Within AMSET (r2SCAN's bands fitted to HSE06's, with spin-orbit coupling), indium gallium zinc oxide in Imma (temperature: 300, bands: hse06, carriers: electrons, doping: 19) is found to have a Seebeck coefficient calculated with AMSET at 300 K and an electron concentration of 10¹⁹ cm⁻³ of -114 uV/K, an n-type PF_max at 300 K calculated with AMSET of 3.6 μW/(cm K²), a peak n-type thermoelectric power factor S²σ at 300 K along the most favorable axis, from AMSET of 3.8 μW/(cm K²), an n-type power factor anisotropy at 300 K (AMSET, best-axis peak over worst-axis value at the same doping) of 1.1 and a peak dimensionless figure of merit for electron carriers at 300 K with an assumed phonon thermal conductivity κph of 0.10.

TlInSeS in R3m (temperature: 300, bands: hse06, carriers: electrons, doping: 19) was studied in AMSET without the carriers' screening of phonons (r2SCAN's bands fitted to HSE06's, with spin-orbit coupling), where its Seebeck coefficient calculated with AMSET at 300 K and an electron concentration of 10¹⁹ cm⁻³ equals -204 uV/K, its n-type PF_max at 300 K calculated with AMSET equals 7.6 μW/(cm K²), its peak n-type thermoelectric power factor S²σ at 300 K along the most favorable axis, from AMSET equals 10.5 μW/(cm K²), its n-type power factor anisotropy at 300 K (AMSET, best-axis peak over worst-axis value at the same doping) equals 1.7 and its peak dimensionless figure of merit for electron carriers at 300 K with an assumed phonon thermal conductivity κph equals 0.18.

Mg₄GeO₆ in R3̄m (temperature: 300, bands: hse06, carriers: electrons, doping: 19) was studied in AMSET (r2SCAN's bands fitted to HSE06's, without spin-orbit coupling), where its Seebeck coefficient calculated with AMSET at 300 K and an electron concentration of 10¹⁹ cm⁻³ equals -147 uV/K, its n-type PF_max at 300 K calculated with AMSET equals 2.8 μW/(cm K²), its peak n-type thermoelectric power factor S²σ at 300 K along the most favorable axis, from AMSET equals 3.1 μW/(cm K²), its n-type power factor anisotropy at 300 K (AMSET, best-axis peak over worst-axis value at the same doping) equals 1.2 and its peak dimensionless figure of merit for electron carriers at 300 K with an assumed phonon thermal conductivity κph equals 0.07.

Within AMSET without the carriers' screening of phonons (r2SCAN's bands fitted to HSE06's, with spin-orbit coupling), copper vanadium selenide in P4̄3m (temperature: 300, bands: hse06, carriers: electrons, doping: 19) is found to have a Seebeck coefficient calculated with AMSET at 300 K and an electron concentration of 10¹⁹ cm⁻³ of -487 uV/K, an n-type PF_max at 300 K calculated with AMSET of 15.2 μW/(cm K²), a peak n-type thermoelectric power factor S²σ at 300 K along the most favorable axis, from AMSET of 15.2 μW/(cm K²), an n-type power factor anisotropy at 300 K (AMSET, best-axis peak over worst-axis value at the same doping) of 1.0 and a peak dimensionless figure of merit for electron carriers at 300 K with an assumed phonon thermal conductivity κph of 0.38.

Within AMSET (r2SCAN's bands fitted to HSE06's, with spin-orbit coupling), InGaO₃ in R3̄ (temperature: 300, bands: hse06, carriers: electrons, doping: 19) is found to have a Seebeck coefficient calculated with AMSET at 300 K and an electron concentration of 10¹⁹ cm⁻³ of -103 uV/K, an n-type PF_max at 300 K calculated with AMSET of 3.7 μW/(cm K²), a peak n-type thermoelectric power factor S²σ at 300 K along the most favorable axis, from AMSET of 3.8 μW/(cm K²), an n-type power factor anisotropy at 300 K (AMSET, best-axis peak over worst-axis value at the same doping) of 1.0 and a peak dimensionless figure of merit for electron carriers at 300 K with an assumed phonon thermal conductivity κph of 0.11.

Sc₂TeS₂ in Immm (temperature: 300, bands: hse06, carriers: electrons, doping: 19) was studied in AMSET without the carriers' screening of phonons (r2SCAN's bands fitted to HSE06's, with spin-orbit coupling), where its Seebeck coefficient calculated with AMSET at 300 K and an electron concentration of 10¹⁹ cm⁻³ equals -237 uV/K, its n-type PF_max at 300 K calculated with AMSET equals 5.4 μW/(cm K²), its peak n-type thermoelectric power factor S²σ at 300 K along the most favorable axis, from AMSET equals 6.8 μW/(cm K²), its n-type power factor anisotropy at 300 K (AMSET, best-axis peak over worst-axis value at the same doping) equals 2.0 and its peak dimensionless figure of merit for electron carriers at 300 K with an assumed phonon thermal conductivity κph equals 0.14.

Within AMSET (r2SCAN's bands fitted to HSE06's, with spin-orbit coupling), Ga₄Ge₃SiO₈N₄ in P2 (temperature: 300, bands: hse06, carriers: electrons, doping: 19) is found to have a Seebeck coefficient calculated with AMSET at 300 K and an electron concentration of 10¹⁹ cm⁻³ of -125 uV/K, an n-type PF_max at 300 K calculated with AMSET of 4.6 μW/(cm K²), a peak n-type thermoelectric power factor S²σ at 300 K along the most favorable axis, from AMSET of 4.9 μW/(cm K²), an n-type power factor anisotropy at 300 K (AMSET, best-axis peak over worst-axis value at the same doping) of 1.2 and a peak dimensionless figure of merit for electron carriers at 300 K with an assumed phonon thermal conductivity κph of 0.13.